formula, symmetry, system, theory, remark, result, measured
MgHg2CdSe4 (001), I-42m, -, r²SCAN+rVV10, -, ionization potential (IP) 5.92 eV, -
MnRh2O4, Fd-3m, -, r²SCAN+U, -, incompressibility 189 GPa, -
TmRuP (11-21), P-62m, -, RPBE, -, "RPBE E_ads(N2, molecular) -0.42 eV", -
Tb2Ir2Be (101), C2/c, -, DFT-r2SCAN, -, surface energy γ 1.44 J m⁻², -
BaV4O9, P2/c, -, DFT-HSE06, -, theoretical minimum vertical gap between the valence and conduction bands 2.73 eV; density 4.75 g/cm3; energy relative to the most stable decomposition products 21 meV/atom, -
ordered Ge0.1875Si0.8125 (01-1), P1, -, DFT-r2SCAN, -, semilocal ionization energy 4.97 eV; electron affinity χ from a semilocal functional 4.22 eV, -
Tb2OsAl4Si2 (001), I4/mmm, -, DFT-r2SCAN, -, surface energy γ 0.90 J m⁻², -
Ag3AsS4, Pmn2_1, -, derived from a search for surface states (r²SCAN+rVV10), -, bulk bandgap retention at the surface with a semilocal functional 86 %, -
Rb2AgIn7, P-4m2, (111) surface, DFT-r2SCAN, -, electron work function 3.29 eV, -
CuGePS, Pca21, -, DFT-r2SCAN, -, density 4.42 g/cm3; energy relative to the most stable decomposition products 7 meV/atom; cohesion energy 3.81 eV/atom, -
fluorite-type CoSi2, Fm-3m, -, DFT-r2SCAN, -, incompressibility 198 GPa, "CoSi2 (Fm-3m): bulk modulus = 158 GPa (298 K, 660 Å film on Si(100), from fitted C11 and C12, Brillouin scattering)"
TiNb7Si8O32, I-42m, -, DFT-HSE06, -, volume 10.5 Å^3/atom, -
SmNbN2, Pnma, -, DFT-r2SCAN, -, shear modulus G 129 GPa; E 325 GPa, -
VCuAl2, P4/mmm, -, DFT-r2SCAN, the magnetic order is undecided, magnetic moment per atom 0.00 Bohr magnetons per atom, -
Ti3MoIr, I4mm, -, DFT-r2SCAN, -, shear modulus G 40 GPa; E 112 GPa, -
Sc3AuN (100), Pm-3m, -, DFT-r2SCAN, -, surface energy γ 1.35 J m⁻², -
RhRuS4, P2_1/c, -, DFT-r2SCAN, -, volume 15.2 Å^3/atom, -
Sr3Mn2O6, I4/mmm, -, DFT-r2SCAN, -, formation enthalpy -2.69 eV/atom, -
PbTiO3, Pbam, -, DFT-HSE06, -, formation enthalpy -2.34 eV/atom, "PbTiO3 (macedonite, P4mm): formation enthalpy = -1198.7 kJ/mol (298.15 K)"
Hf2Rh5In, Pbam, H(i) center, DFT-r2SCAN, -, binding energy E_b of one inserted H atom 0.15 eV; excess volume of the cell with one added H atom over the pristine cell 3.0 Å3; difference in total cell magnetic moment (with minus without one interstitial H atom) 0.00 Bohr magnetons, -
scheelite-type YVO4, I4_1/a, -, DFT-r2SCAN, -, density 4.78 g/cm3; energy relative to the most stable decomposition products 24 meV/atom; cohesion energy 6.63 eV/atom, YVO4 (I41/amd): density = 4.22 g/cm³ (298 K)
YZr15Si16, Cm, -, DFT-r2SCAN, -, formation enthalpy -0.96 eV/atom, -
BaPd2Zn3, Cmcm, -, r²SCAN+rVV10, -, magnetic moment per atom 0.00 Bohr magnetons per atom, -
Ti5CuSn3, P6_3/mcm, -, DFT-PBEsol, -, incompressibility 126 GPa, -
V4Mo2O13, P1, -, r²SCAN+U, the magnetic order is undecided, largest site-resolved magnetic moment 1.42 Bohr magnetons; saturation magnetization 0.30 T; energy by which FM order is favored over the best competing order 1 meV per magnetic atom, -
cubic TiAl3, -, B(i) center, DFT-r2SCAN, sensitive to the k-mesh, binding energy E_b of one inserted B atom -1.33 eV, -
ThHf2N4, Pnma, -, DFT-r2SCAN, -, density 11.58 g/cm3; energy relative to the most stable decomposition products 30 meV/atom; cohesion energy 7.27 eV/atom, -
zircon-type LuVO4, I41/amd, (310) surface, r²SCAN+rVV10, -, surface energy γ 1.03 J m⁻², -
BaSbSe2F (001), P-1, -, DFT-r2SCAN, "on (001), nearest to Sb and Se", "activation barrier E_a for dissociative adsorption of H2(g) calculated with the r2SCAN functional 1.253 eV; E_ads(dissociated H2, adjacent fragments, r2SCAN) 1.12 eV; r2SCAN TS energy for H2 dissociation relative to the gas-phase molecule and clean surface 1.25 eV", -
Ti4Al, Imma, -, DFT-PBEsol, -, magnetic moment per atom 0.00 Bohr magnetons per atom, -
Bi2NiMnO6 (111), C2/c, -, r²SCAN+U+rVV10, -, electron affinity χ from a semilocal functional 3.78 eV; semilocal ionization energy 5.16 eV, -
Ba2ZnTeO6, Fm-3m, -, DFT-HSE06, without LO-TO splitting, highest Γ-point phonon frequency 732 cm⁻¹, -